{"compound": "tetragonal Fe4Ni5", "space_group": "I4/mmm", "system": "(100) surface, 11.3 Å thick film", "method": "r²SCAN", "mean density of states in a window of roughly ±0.2 eV centred on EF [states/eV per atom]": 0.840, "near-EF spin polarization [%]": -65.72, "highest spin magnetic moment among all atomic sites [μ_B]": 3.219}
{"compound": "tetragonal NiZrGeAs", "space_group": "P4/nmm", "system": "(100) surface, 7.4 Å thick film", "method": "HSE06", "mean density of states in a window of roughly ±0.2 eV centred on EF [states/eV per atom]": 0.547}
{"compound": "hexagonal TiCu2", "space_group": "P6/mmm", "method": "mTASK", "mean density of states in a window of roughly ±0.2 eV centred on EF [states/eV per atom]": 0.568, "average vF [10⁵ m/s]": 4.802}
{"compound": "orthorhombic ordered Hf0.5Ti0.5Si2", "space_group": "F222", "method": "PBEsol", "mean density of states in a window of roughly ±0.2 eV centred on EF [states/eV per atom]": 0.345, "Voigt–Reuss–Hill shear modulus [GPa]": 111.2, "Hill-averaged Young's modulus [GPa]": 267.4, "νH": 0.203, "isotropic aggregate VP [km s⁻¹]": 6.867, "vt (polycrystal) [km s⁻¹]": 4.194}
{"compound": "tetragonal AuCuIn4", "space_group": "P4/mmm", "method": "HSE06", "mean density of states in a window of roughly ±0.2 eV centred on EF [states/eV per atom]": 0.298}
{"compound": "tetragonal LaNiCuAl2", "space_group": "P4/nmm", "system": "(100) surface, 4.2 Å thick film", "method": "rMS-RPBEl", "remark": "doubtful", "mean density of states in a window of roughly ±0.2 eV centred on EF [states/eV per atom]": 0.823}
{"compound": "tetragonal MnN", "space_group": "I4/m", "method": "HSE06", "mean density of states in a window of roughly ±0.2 eV centred on EF [states/eV per atom]": 0.169}
{"compound": "Nb2V3Al", "space_group": "P63/mmc", "system": "(10-10) surface, 12.7 Å film", "method": "SG4", "mean density of states in a window of roughly ±0.2 eV centred on EF [states/eV per atom]": 1.177}
{"compound": "Y5AuSe4", "space_group": "I4/m", "system": "(100) surface, 18.1 Å film", "method": "PBEsol", "mean density of states in a window of roughly ±0.2 eV centred on EF [states/eV per atom]": 0.485}
{"compound": "monoclinic RbO8", "space_group": "C2/m", "system": "(100) surface, 14.0 Å thick film", "method": "HSE06", "mean density of states in a window of roughly ±0.2 eV centred on EF [states/eV per atom]": 0.193}
{"compound": "tetragonal Ga2SnBi2", "space_group": "I4/mmm", "method": "PBEsol+D3", "mean density of states in a window of roughly ±0.2 eV centred on EF [states/eV per atom]": 0.441}
{"compound": "hexagonal Co5Ni", "space_group": "P-62m", "system": "(10-10) surface, 3.7 Å thick film", "method": "PBEsol", "mean density of states in a window of roughly ±0.2 eV centred on EF [states/eV per atom]": 1.308, "near-EF spin polarization [%]": -74.96, "highest spin magnetic moment among all atomic sites [μ_B]": 1.920}
{"compound": "orthorhombic La2RhSn4", "space_group": "Amm2", "system": "(010) surface, 4.6 Å thick film", "method": "optB88-vdW", "mean density of states in a window of roughly ±0.2 eV centred on EF [states/eV per atom]": 0.594}
{"compound": "tetragonal Ti2TaSb", "space_group": "P4/mmm", "method": "PBEsol", "mean density of states in a window of roughly ±0.2 eV centred on EF [states/eV per atom]": 0.725, "average vF [10⁵ m/s]": 3.379, "Voigt–Reuss–Hill shear modulus [GPa]": 80.45, "Hill-averaged Young's modulus [GPa]": 204.4, "c11 [GPa]": 227.6, "c12 [GPa]": 119.1}
{"compound": "orthorhombic HfZr2", "space_group": "Cmcm", "system": "(001) surface, 5.1 Å thick film", "method": "PBEsol", "mean density of states in a window of roughly ±0.2 eV centred on EF [states/eV per atom]": 1.541}
{"compound": "V3Cr", "space_group": "Immm", "method": "TM", "mean density of states in a window of roughly ±0.2 eV centred on EF [states/eV per atom]": 1.228, "average vF [10⁵ m/s]": 3.244}